- Sc$_2$Co$_3$Al (space group P6$_3$/mmc, #194): DFT-r2SCAN (remark: doubtful: a missing or small moment may come from starting with too little spin, or none) elastic constant C$_{33}$ 236.2 GPa, elastic constant C$_{44}$ 36.97 GPa
- FeNi6 (space group R-3m): r2SCAN-L DOS within ~0.2 eV of E$_F$ 1.255 states/eV per atom, spin polarization near the Fermi level -74.89 %, maximum spin magnetic moment on a single atom 2.626 μB
- FeCo$_2$Ni$_2$ (space group R3m, #160), +1.5% biaxial strain in the (0001) plane: DFT-r2SCAN DOS within ~0.2 eV of E$_F$ 1.031 states/eV per atom, spin polarization near the Fermi level -74.66 %, maximum spin magnetic moment on a single atom 2.806 μB
- C11b NbSi$_2$ (space group I4/mmm, #139): DFT-r2SCAN enthalpy of formation -0.42 eV per atom; vs expt.: NbSi2 (P6222): formation enthalpy -138 kJ/mol (298 K)